orthorhombic CrGaSe3 (space group Cmc21) was studied in r2SCAN+rVV10, where its 44 component of the elastic stiffness tensor in Voigt notation equals 6.3 GPa, its 55 component of the elastic stiffness tensor in Voigt notation equals 41.2 GPa and its 66 component of the elastic stiffness tensor in Voigt notation equals 16.7 GPa. monoclinic Cu2Mg3La2 (space group C2/m) was studied in r2SCAN, where its 44 component of the elastic stiffness tensor in Voigt notation equals 26.2 GPa, its 55 component of the elastic stiffness tensor in Voigt notation equals 17.1 GPa, its 66 component of the elastic stiffness tensor in Voigt notation equals 33.9 GPa, its 15 component of the elastic stiffness tensor in Voigt notation equals 4.4 GPa, its 25 component of the elastic stiffness tensor in Voigt notation equals -8.1 GPa and its 35 component of the elastic stiffness tensor in Voigt notation equals 0.7 GPa.